Simulation summary

formula, symmetry, method, electric field gradient Vzz at Cs [×10²¹ V/m²], EFG asymmetry parameter η at the Cs site, Cs quadrupolar coupling magnitude [MHz], highest-frequency Cs NQR line [MHz]
monoclinic CsO19P5Ti3, Cm, r2SCAN, -7.09, 0.53, 0.588, 0.122